Simulation summary

When the reaction BH* → B* + H* (decomposition of an adsorbed fragment; the group's H moves to a surface Si atom that is bonded to its site) bridging neighbouring atoms of two dimers in one row (Si and Si) on clean Si(001)-(2×1) apart from the reaction site (in-plane supercell area 2.36 nm²) is calculated with transition-state theory on RPBE//r2SCAN+rVV10 (remark: r2SCAN+rVV10 missed its lab check on barriers; a higher saddle may lie on the way; a spin crossing wasn't calculated; a state with two lone dangling bonds may have a lower, spin-polarized form; its electronic state is in doubt; the surface rearranged as it relaxed), the log₁₀ of the first-order rate constant for barrier crossing at 400 °C, in s⁻¹ is 0.4, the log₁₀ of the first-order rate constant for barrier crossing at 600 °C, in s⁻¹ is 3.5, the log₁₀ of the first-order rate constant for barrier crossing at 800 °C, in s⁻¹ is 5.4 and the log₁₀ of the first-order rate constant for barrier crossing at 1000 °C, in s⁻¹ is 6.8.